{"formula": "Mo(110)-(2×1) with 0.5 ML of O in threefold hollow sites", "case": "surface Mo atom (bonded to O, H and 10 Mo; 1.2 Å below the adsorbate-free surface's top heavy atom; one of 2 alike) beside reacted SiH3(NiPr2) (split into C6H16NSi (on O) and H (on Mo)), at a coverage of 0.89/nm²", "xc": "r2SCAN ΔSCF on r2SCAN+rVV10 geometries", "remark": "its lab check passed, but had no case like this; other products may be lower", "Mo 3d5/2 BE (vs. EF, one-point calibration to experiment) [eV]": 228.04, "Mo 3d5/2 CLS relative to the substrate component [eV]": 0.14, "initial-state component of the Mo 3d5/2 binding energy shift with respect to the substrate line [eV]": 0.28, "core-hole screening contribution to the Mo 3d5/2 BE shift relative to the substrate signal [eV]": -0.14}